Computed values

At the DFT (r2SCAN) level, Ti3FeCo4 in P4/mmm shows a cell volume per atom of 12.9 Å3/atom.
According to DFT (r2SCAN), Cs2BaNpF8 in I-4m2 has a cell volume per atom of 20.3 Å3/atom.
At the DFT (r2SCAN) level, Ca2Pd2Zn in Immm shows a cell volume per atom of 21.2 Å3/atom.
According to r2SCAN+rVV10, CdV2O2F8 in P-1 has a cell volume per atom of 12.5 Å3/atom.
According to r2SCAN+U, Ra2CrF6 in Cmce has a cell volume per atom of 16.7 Å3/atom.
At the DFT (r2SCAN) level, Mg2CoIn8 in P4/mmm shows a cell volume per atom of 22.7 Å3/atom.
According to DFT (r2SCAN), TaFe3B2 in P6/mmm has a cell volume per atom of 10.2 Å3/atom.
According to DFT (r2SCAN), BaAuGe in P-6m2 has a cell volume per atom of 28.2 Å3/atom.
According to r2SCAN+rVV10, CdGaCl4 in P-1 has a cell volume per atom of 26.8 Å3/atom.
At the DFT (r2SCAN) level, CrRuIr4 in C2/m shows a cell volume per atom of 13.9 Å3/atom.
According to DFT (r2SCAN), CsKPaF6 in P-31c has a cell volume per atom of 25.0 Å3/atom.
At the DFT (r2SCAN) level, BaAg3Ga2 in Cmcm shows a cell volume per atom of 22.3 Å3/atom.
At the DFT (r2SCAN) level, MnV2S4 in C2/m shows a cell volume per atom of 17.3 Å3/atom.
At the DFT (r2SCAN) level, Sc3NbAl8 in R3m shows a cell volume per atom of 17.3 Å3/atom.
At the DFT (r2SCAN) level, Zr2TiGe2 in P4/mbm shows a cell volume per atom of 18.5 Å3/atom.
At the DFT (r2SCAN) level, TiNiIrPt in Pmmm shows a cell volume per atom of 13.7 Å3/atom.
At the r2SCAN+rVV10 level, Cs3RuCl7 in P4/mbm shows a cell volume per atom of 31.4 Å3/atom.
According to DFT (r2SCAN), Hf2Ni3Sn2 in R3m has a cell volume per atom of 16.7 Å3/atom.
According to r2SCAN+U, Np2CmO6 in C2 has a cell volume per atom of 13.5 Å3/atom.
According to DFT (r2SCAN), Sc2Fe9Ga8 in R-3m has a cell volume per atom of 14.2 Å3/atom.
According to DFT (r2SCAN), Zr2Cu2Si3 in Cmcm has a cell volume per atom of 15.2 Å3/atom.
At the DFT (r2SCAN) level, Ag2AuV3S6 in P-62m shows a cell volume per atom of 17.3 Å3/atom.
At the r2SCAN+rVV10 level, Ba3GeAs4 in Pnma shows a cell volume per atom of 30.2 Å3/atom.
At the DFT (r2SCAN) level, SrY2Si6 in P6/mmm shows a cell volume per atom of 20.1 Å3/atom.